First-principles data

formula, space group, system, method, result
chalcopyrite zinc tin phosphide(110) slab, I-42d, 7.9 Å thick, DFT (LDA), surface energy 0.90 J/m2
CsKF2, P4/mmm, -, DFT-PBEsol, lattice constant a 4.030 Å; lattice constant c 5.676 Å
AsCuN2(110) slab, I-42d, 9.6 Å thick, DFT (LDA), mean distance to the nearest neighbour 1.828 Å; distance between the film's outermost nuclei 8.496 Å; shortest distance between two atoms 1.784 Å
WP (tungsten phosphide), P-6m2, "neutral point defect V_{P}, supercell of 36 atoms, under tungsten-rich conditions", DFT-PBE, formation energy 1.83 eV
PbSSnTe(010) slab, Cm, 6.6 Å thick, DFT-r2SCAN, ionization energy 4.55 eV
FeB-type hafnium monosilicide(100) slab, -, 13.8 Å thick, RPBE, density of states within about 0.2 eV of the Fermi level 0.433 states/eV per atom
NbSi4Ti3, Pmmm, -, PW91, density of states within about 0.4 eV of the Fermi level 0.598 states/eV per atom
Br2CuH4O4Pb2, P4mm, -, SevenNet-0 (machine-learned potential), volume 16.4 Å³/atom
AgIn3, I4/mmm, -, SevenNet-0 (machine-learned potential), volume 24.6 Å³/atom
ordered Mg0.5Zn0.5Te, R3m, -, DFT-r2SCAN, calculated band gap 1.92 eV
Fe12Pt3Pd, I4/mmm, "neutral Pt vacancy (site 1 of 2), 32-atom cell, from the pure elements", DFT-PBEsol, formation energy 2.94 eV
GeSi5, C2/m, -, DFT (LDA), volume 19.9 Å³/atom